Fr2NaScBr6 (space group Fm-3m) by r2SCAN+rVV10 shifted to the HSE06 gap => photon energy at which the direct absorption coefficient reaches 10 μm⁻¹ 4.86 eV, absorption coefficient at 589 nm from direct transitions 0.00 per μm, ideal solar cell efficiency for a 0.5 μm thick absorber with direct absorption only 0.0 %
Ba2CoUO6 (space group Fm-3m) by r2SCAN+U shifted to the HSE06 gap => photon energy at which the direct absorption coefficient reaches 10 μm⁻¹ 3.97 eV, absorption coefficient at 589 nm from direct transitions 0.00 per μm, ideal solar cell efficiency for a 0.5 μm thick absorber with direct absorption only 0.6 %
Li2BaIrCl8 (space group P-1) by r2SCAN+rVV10 shifted to the HSE06 gap => photon energy at which the direct absorption coefficient reaches 10 μm⁻¹ 1.56 eV, ideal solar cell efficiency for a 0.5 μm thick absorber with direct absorption only 30.7 %
Cs2CuCmCl6 (space group Fm-3m) by r2SCAN+rVV10 shifted to the HSE06 gap => photon energy at which the direct absorption coefficient reaches 10 μm⁻¹ 4.63 eV, absorption coefficient at 589 nm from direct transitions 0.00 per μm, ideal solar cell efficiency for a 0.5 μm thick absorber with direct absorption only 0.0 %
K3HSe (space group Pm-3m) by r2SCAN+rVV10 shifted to the HSE06 gap => photon energy at which the direct absorption coefficient reaches 10 μm⁻¹ 4.36 eV, absorption coefficient at 589 nm from direct transitions 0.00 per μm, ideal solar cell efficiency for a 0.5 μm thick absorber with direct absorption only 0.0 %
sodium astatide (space group Fm-3m) by r2SCAN+rVV10 shifted to the HSE06 gap => photon energy at which the direct absorption coefficient reaches 10 μm⁻¹ 4.44 eV, absorption coefficient at 589 nm from direct transitions 0.00 per μm, ideal solar cell efficiency for a 0.5 μm thick absorber with direct absorption only 1.5 %
CaZn3Sn4O12 (space group Im-3) by r2SCAN shifted to the HSE06 gap => photon energy at which the direct absorption coefficient reaches 10 μm⁻¹ 4.66 eV, absorption coefficient at 589 nm from direct transitions 0.00 per μm, ideal solar cell efficiency for a 0.5 μm thick absorber with direct absorption only 0.6 %
elpasolite Cs2LiUCl6 by r2SCAN+U shifted to the HSE06 gap => photon energy at which the direct absorption coefficient reaches 10 μm⁻¹ 3.31 eV, absorption coefficient at 589 nm from direct transitions 0.00 per μm, ideal solar cell efficiency for a 0.5 μm thick absorber with direct absorption only 2.8 %
CoRhF6 (space group C2) by r2SCAN+U shifted to the HSE06 gap => photon energy at which the direct absorption coefficient reaches 10 μm⁻¹ 1.25 eV, ideal solar cell efficiency for a 0.5 μm thick absorber with direct absorption only 21.1 %
Ba3MgRhO6 (space group R-3c) by r2SCAN shifted to the HSE06 gap => photon energy at which the direct absorption coefficient reaches 10 μm⁻¹ 1.83 eV, ideal solar cell efficiency for a 0.5 μm thick absorber with direct absorption only 19.2 %
Mg3MnS4 (space group P-43m) by r2SCAN shifted to the HSE06 gap => photon energy at which the direct absorption coefficient reaches 10 μm⁻¹ 4.54 eV, absorption coefficient at 589 nm from direct transitions 0.00 per μm, ideal solar cell efficiency for a 0.5 μm thick absorber with direct absorption only 0.0 %
Tl3TaS4 (space group I-43m) by r2SCAN shifted to the HSE06 gap + SOC => photon energy at which the direct absorption coefficient reaches 10 μm⁻¹ 3.26 eV, absorption coefficient at 589 nm from direct transitions 0.00 per μm, ideal solar cell efficiency for a 0.5 μm thick absorber with direct absorption only 4.6 %